FeSbZr (P6$_{3}$mc, hexagonal), (11$\bar{2}$0) surface plane, 4.3 Å thick film
functional: MACE-MPA-0 (machine-learned potential)
γ$_{surf}$: 1.3 J/m^2

B$_{6}$HfSc$_{2}$ (P6/mmm, hexagonal), (10$\bar{1}$0) surface plane, 14.1 Å thick film
functional: GGA-PBEsol
γ$_{surf}$: 3.4 J/m^2

IrPt (I4$_{1}$/amd, tetragonal), (001) surface plane, 15.5 Å thick film
functional: optPBE-vdW
remark: doubtful: it includes the strain energy of another functional's geometry
γ$_{surf}$: 2.4 J/m^2

CS$_{5}$Y$_{5}$ (C2/m, monoclinic), (100) surface plane, 5.7 Å thick film
functional: r2SCAN+rVV10
remark: doubtful: it includes the strain energy of another functional's geometry
γ$_{surf}$: 1.6 J/m^2

Nb$_{2}$Te$_{3}$ (C2/m, monoclinic), (100) surface plane, 12.4 Å thick film
functional: GGA-PBEsol
γ$_{surf}$: 0.2 J/m^2

NbTiV (P4/nmm, tetragonal), (110) surface plane, 6.7 Å thick film
functional: PET-OMat-S (machine-learned potential)
γ$_{surf}$: 1.8 J/m^2

Pb$_{3}$Se$_{4}$Sn (P4/mmm, tetragonal), (110) surface plane, 9.1 Å thick film
functional: HISS
remark: doubtful: it includes the strain energy of another functional's geometry
γ$_{surf}$: 0.3 J/m^2

RhSb$_{2}$Sr$_{6}$ (P$\bar{6}$2m, hexagonal), (10$\bar{1}$0) surface plane, 22.5 Å thick film
functional: GGA-PBEsol
γ$_{surf}$: 0.5 J/m^2

AsGa$_{2}$InN$_{2}$ (Imm2, orthorhombic), (010) surface plane, 3.6 Å thick film
functional: GGA-PBEsol
γ$_{surf}$: 0.5 J/m^2

Br$_{6}$Fr$_{2}$Nb (Fm$\bar{3}$m, cubic), (110) surface plane, 11.4 Å thick film
functional: PET-MAD-S 1.6 (machine-learned potential)
γ$_{surf}$: 0.2 J/m^2

orthorhombic PtSi (Pnma), (110) surface, 9.1 Å film
functional: GAM
remark: doubtful: it includes the strain energy of another functional's geometry
γ$_{surf}$: 1.3 J/m^2

PdPt$_{2}$Sb$_{2}$ (R$\bar{3}$m, rhombohedral), (11$\bar{2}$0) surface plane, 8.0 Å thick film
functional: r²SCAN
γ$_{surf}$: 1.2 J/m^2